Computed values

[DFT (r2SCAN)] Al2Ba (P6/mmm, #191): number of electrons in occupied 5p states per Ba atom = 6.0, occupied Ba 5p band center relative to the Fermi level = -13.66 eV, number of electrons in occupied 3p states per Al atom = 2.6, occupied Al 3p band center relative to the Fermi level = -1.66 eV
[DFT (r2SCAN)] Au2Pd6Sc (P42/mnm, #136): number of electrons in occupied 3d states per Sc atom = 1.7, occupied Sc 3d band center relative to the Fermi level = -2.84 eV, number of electrons in occupied 4d states per Pd atom = 9.4, occupied Pd 4d band center relative to the Fermi level = -2.39 eV, number of electrons in occupied 5d states per Au atom = 9.7, occupied Au 5d band center relative to the Fermi level = -4.42 eV
[r2SCAN+U] K2TlCeBr6 (P21/c): number of electrons in occupied 3p states per K atom = 6.0, occupied K 3p band centre relative to the VBM = -13.27 eV, number of electrons in occupied 6s states per Tl atom = 2.0, occupied Tl 6s band centre relative to the VBM = -4.13 eV, number of electrons in occupied 6p states per Tl atom = 0.8, number of electrons in occupied 5d states per Ce atom = 1.6
[r2SCAN+U+rVV10] Br8Cu2KPd (P-1, #2): number of electrons in occupied 3p states per K atom = 6.0, occupied K 3p band center relative to the Fermi level = -12.95 eV, number of electrons in occupied 3d states per Cu atom = 9.6, occupied Cu 3d band center relative to the Fermi level = -3.16 eV, number of electrons in occupied 4d states per Pd atom = 8.7, occupied Pd 4d band center relative to the Fermi level = -3.34 eV
[DFT (r2SCAN)] PtSbZr (Pnma, #62): number of electrons in occupied 5p states per Sb atom = 3.5, occupied Sb 5p band center relative to the Fermi level = -4.41 eV
[DFT (r2SCAN)] Am3O6Sc (R-3, #148): number of electrons in occupied 2p states per O atom = 4.8, occupied O 2p band centre relative to the VBM = -4.12 eV
[r2SCAN+U] Cs3Pb2CuF9 (C2/m): number of electrons in occupied 5p states per Cs atom = 5.9, occupied Cs 5p band centre relative to the VBM = -6.73 eV, number of electrons in occupied 6s states per Pb atom = 1.8, occupied Pb 6s band centre relative to the VBM = -5.06 eV, number of electrons in occupied 6p states per Pb atom = 0.7, occupied Pb 6p band centre relative to the VBM = -4.14 eV
[r2SCAN+rVV10] ClN3Pa2 (C2/m, #12): number of electrons in occupied 6d states per Pa atom = 1.9, occupied Pa 6d band centre relative to the VBM = -3.21 eV, number of electrons in occupied 5f states per Pa atom = 1.6, occupied Pa 5f band centre relative to the VBM = -1.38 eV, number of electrons in occupied 2p states per N atom = 3.7, occupied N 2p band centre relative to the VBM = -1.91 eV
[DFT (r2SCAN)] CaIrP (P213, #198): number of electrons in occupied 5d states per Ir atom = 8.3, occupied Ir 5d band center relative to the Fermi level = -2.97 eV, number of electrons in occupied 3p states per P atom = 3.9, occupied P 3p band center relative to the Fermi level = -4.44 eV
[DFT (r2SCAN)] Zr2Ni9Ge (P4/mmm): number of electrons in occupied 4d states per Zr atom = 3.3, occupied Zr 4d band center relative to the Fermi level = -3.35 eV, number of electrons in occupied 3d states per Ni atom = 8.9, occupied Ni 3d band center relative to the Fermi level = -2.19 eV, number of electrons in occupied 4s states per Ge atom = 1.5, occupied Ge 4s band center relative to the Fermi level = -10.05 eV
[r2SCAN+rVV10] C10H20O2 (P21, #4): number of electrons in occupied 2p states per C atom = 3.0, occupied C 2p band centre relative to the VBM = -3.72 eV, number of electrons in occupied 1s states per H atom = 0.7, occupied H 1s band centre relative to the VBM = -4.33 eV, number of electrons in occupied 2p states per O atom = 4.8, occupied O 2p band centre relative to the VBM = -3.13 eV
[r2SCAN+rVV10] Tl2ThI4Cl2 (C2/m): number of electrons in occupied 6s states per Tl atom = 2.0, occupied Tl 6s band centre relative to the VBM = -3.89 eV, number of electrons in occupied 6p states per Tl atom = 0.8, number of electrons in occupied 6d states per Th atom = 2.2, number of electrons in occupied 5f states per Th atom = 0.7, occupied Th 5f band centre relative to the VBM = -1.19 eV
[DFT (r2SCAN)] GeNb2SiV2 (P4mm, #99): number of electrons in occupied 4d states per Nb atom = 4.4, occupied Nb 4d band center relative to the Fermi level = -2.62 eV, number of electrons in occupied 3d states per V atom = 4.0, occupied V 3d band center relative to the Fermi level = -1.98 eV, number of electrons in occupied 4s states per Ge atom = 1.3, occupied Ge 4s band center relative to the Fermi level = -9.87 eV
[DFT (r2SCAN)] Fe2MnRu (I4/mmm, #139): number of electrons in occupied 3d states per Mn atom = 5.6, occupied Mn 3d band center relative to the Fermi level = -3.08 eV, number of electrons in occupied 3d states per Fe atom = 6.6, occupied Fe 3d band center relative to the Fermi level = -2.93 eV, number of electrons in occupied 4d states per Ru atom = 7.6, occupied Ru 4d band center relative to the Fermi level = -2.56 eV
[r2SCAN+rVV10] Bi3Sn (Pmm2, #25): number of electrons in occupied 6p states per Bi atom = 3.1, occupied Bi 6p band center relative to the Fermi level = -2.59 eV
[DFT (r2SCAN)] BaPtSi4 (C2/m): number of electrons in occupied 5p states per Ba atom = 5.9, occupied Ba 5p band center relative to the Fermi level = -13.44 eV, number of electrons in occupied 5d states per Pt atom = 9.0, occupied Pt 5d band center relative to the Fermi level = -4.27 eV, number of electrons in occupied 3p states per Si atom = 2.9, occupied Si 3p band center relative to the Fermi level = -4.13 eV
[DFT (r2SCAN)] Ba5Si (C2/m, #12): number of electrons in occupied 5p states per Ba atom = 6.0, occupied Ba 5p band center relative to the Fermi level = -14.60 eV, number of electrons in occupied 3p states per Si atom = 4.3, occupied Si 3p band center relative to the Fermi level = -1.22 eV
[DFT (r2SCAN)] IrRuZn (I4mm, #107): number of electrons in occupied 4d states per Ru atom = 7.4, occupied Ru 4d band center relative to the Fermi level = -3.09 eV, number of electrons in occupied 5d states per Ir atom = 8.0, occupied Ir 5d band center relative to the Fermi level = -3.73 eV, number of electrons in occupied 3d states per Zn atom = 10, occupied Zn 3d band center relative to the Fermi level = -7.33 eV
[r2SCAN+rVV10] C15H8ClN2O3Re (C2/m, #12): number of electrons in occupied 2p states per C atom = 2.6, occupied C 2p band centre relative to the VBM = -5.30 eV, number of electrons in occupied 2p states per O atom = 4.5, occupied O 2p band centre relative to the VBM = -5.77 eV, number of electrons in occupied 3p states per Cl atom = 5.6, occupied Cl 3p band centre relative to the VBM = -1.53 eV
[DFT (r2SCAN)] NbMn4Ru (F-43m): number of electrons in occupied 4d states per Nb atom = 4.4, occupied Nb 4d band center relative to the Fermi level = -2.41 eV, number of electrons in occupied 3d states per Mn atom = 5.7, occupied Mn 3d band center relative to the Fermi level = -2.79 eV, number of electrons in occupied 4d states per Ru atom = 7.4, occupied Ru 4d band center relative to the Fermi level = -2.47 eV
[DFT (r2SCAN)] S2SbSc4 (Cmcm, #63): number of electrons in occupied 3p states per S atom = 4.7, occupied S 3p band center relative to the Fermi level = -5.59 eV
[DFT (r2SCAN)] orthorhombic copper zinc silicon selenide: number of electrons in occupied 3d states per Cu atom = 9.8, occupied Cu 3d band centre relative to the VBM = -1.91 eV, number of electrons in occupied 3d states per Zn atom = 10, occupied Zn 3d band centre relative to the VBM = -7.57 eV, number of electrons in occupied 3p states per Si atom = 2.3, number of electrons in occupied 4p states per Se atom = 4.8
[DFT (r2SCAN)] Hf2Ru3Si4 (C2/c, #15): number of electrons in occupied 5d states per Hf atom = 3.2, occupied Hf 5d band center relative to the Fermi level = -3.30 eV, number of electrons in occupied 4d states per Ru atom = 7.5, occupied Ru 4d band center relative to the Fermi level = -3.42 eV, number of electrons in occupied 3p states per Si atom = 2.7, occupied Si 3p band center relative to the Fermi level = -4.72 eV
[DFT (r2SCAN)] As3CuIr4La2 (P-4m2, #115): number of electrons in occupied 3d states per Cu atom = 9.7, occupied Cu 3d band center relative to the Fermi level = -3.11 eV, number of electrons in occupied 4s states per As atom = 1.5, occupied As 4s band center relative to the Fermi level = -12.48 eV, number of electrons in occupied 4p states per As atom = 3.5, occupied As 4p band center relative to the Fermi level = -5.04 eV
[DFT (r2SCAN)] CrIn2Ni9 (P4/mmm, #123): number of electrons in occupied 3d states per Cr atom = 5.1, occupied Cr 3d band center relative to the Fermi level = -2.54 eV, number of electrons in occupied 3d states per Ni atom = 8.9, occupied Ni 3d band center relative to the Fermi level = -1.87 eV, number of electrons in occupied 5s states per In atom = 1.3, occupied In 5s band center relative to the Fermi level = -6.76 eV
[DFT (r2SCAN)] silicon(IV) sulfide (Pna21, #33): number of electrons in occupied 3p states per Si atom = 2.2, number of electrons in occupied 3p states per S atom = 4.6, occupied S 3p band centre relative to the VBM = -2.29 eV
[r2SCAN+rVV10] H4I3NPb (Pnma, #62): number of electrons in occupied 2p states per N atom = 4.2, occupied N 2p band centre relative to the VBM = -9.19 eV, number of electrons in occupied 1s states per H atom = 0.5, occupied H 1s band centre relative to the VBM = -9.19 eV, number of electrons in occupied 6s states per Pb atom = 2.0, occupied Pb 6s band centre relative to the VBM = -6.84 eV
[r2SCAN+rVV10] YPS4 (C2/m): number of electrons in occupied 4d states per Y atom = 1.7, number of electrons in occupied 3p states per P atom = 2.8, number of electrons in occupied 3p states per S atom = 4.6, occupied S 3p band centre relative to the VBM = -2.28 eV
[DFT (r2SCAN)] Al5Ni3 (C2/c, #15): number of electrons in occupied 3d states per Ni atom = 8.9, occupied Ni 3d band center relative to the Fermi level = -2.52 eV, number of electrons in occupied 3p states per Al atom = 2.3, occupied Al 3p band center relative to the Fermi level = -4.57 eV
[DFT (r2SCAN)] Al2IrLa8 (C2/m, #12): number of electrons in occupied 3p states per Al atom = 2.1, occupied Al 3p band center relative to the Fermi level = -1.34 eV
[DFT (r2SCAN)] GeMnRuV (F-43m, #216): number of electrons in occupied 4s states per Ge atom = 1.3, occupied Ge 4s band center relative to the Fermi level = -10.47 eV, number of electrons in occupied 4p states per Ge atom = 3.0, occupied Ge 4p band center relative to the Fermi level = -4.84 eV
[r2SCAN+rVV10] RbSbTl (C2/m, #12): number of electrons in occupied 4p states per Rb atom = 6.0, occupied Rb 4p band center relative to the Fermi level = -12.34 eV, number of electrons in occupied 6s states per Tl atom = 1.7, occupied Tl 6s band center relative to the Fermi level = -5.89 eV, number of electrons in occupied 6p states per Tl atom = 1.6, number of electrons in occupied 5s states per Sb atom = 1.6